Computed values

DFT (r2SCAN) predicts that tetragonal ordered TiNi2Al0.5Ga0.5 (P4/mmm, no. 123) has a formation enthalpy of -0.45 eV per atom.
PET-OMAD-S (machine-learned potential) gives triclinic sodium indium arsenide NaInAs (P-1, no. 2) a formation enthalpy of -0.33 eV per atom.